Simulation summary

According to r²SCAN on HSE06 geometries, a H–Al defect pair (Hᵢ–Al_Zr) in ordered Hf₀.₅Zr₀.₅O₂ (space group Pc) (polar orthorhombic phase, Hf and Zr in alternate (001) planes, charge -1, spin 1/2, about C1 symmetry, nucleus: Zr with 7 O at 2.06 to 2.28 Å, 3.47 Å from the atom with the most spin) (remark: not checked against measurements; this charge is never the stable one) has a quadrupole coupling eQVzz/h of ⁹¹Zr of -17.4 MHz.
According to PBEsol on HSE06 geometries, a vacancy–Al defect pair (V_O–Al_Si) in zircon (ZrSiO₄) (charge +2, spin 1/2, about C1 symmetry, nucleus: Zr with 8 O at 2.10 to 2.28 Å, 2.24 Å from the atom with the most spin) has a quadrupole coupling eQVzz/h of ⁹¹Zr of 9.03 MHz and a net spin on the atom (in its Voronoi cell) of -0.013 electrons.
At the PBEsol on HSE06 geometries level, a Si–Nb defect pair (Si_Zr–Nb_Zr) in monoclinic zirconia (space group P2₁/c) (charge -1, spin 1, about C1 symmetry, nucleus: Zr with 7 O at 2.07 to 2.26 Å, 3.45 Å from the atom with the most spin) (remark: not checked against measurements) shows a quadrupole coupling eQVzz/h of ⁹¹Zr of -19.5 MHz.
According to DD-PBE0 on HSE06 geometries, an O–Zr defect pair (Oᵢ–Zr_La) in A-lanthanum oxide (charge 0, spin 1/2, about Cs symmetry, nucleus: Zr with 5 O at 2.01 to 2.13 Å, part of the defect, 3.33 Å from the atom with the most spin) (remark: this charge is never the stable one) has a quadrupole coupling eQVzz/h of ⁹¹Zr of 56.3 MHz and a net spin on the atom (in its Voronoi cell) of 0.000 electrons.
According to r²SCAN on HSE06 geometries, Ba on Hf's site next to Zr on Hf's site in monoclinic HfO2 (space group P21/c) (charge -1, spin 1/2, about C1 symmetry, nucleus: Zr with 7 O at 1.93 to 2.28 Å, part of the defect, 4.68 Å from the atom with the most spin) (remark: this charge is never the stable one) has a quadrupole coupling eQVzz/h of ⁹¹Zr of 39.2 MHz and a net spin on the atom (in its Voronoi cell) of 0.000 electrons.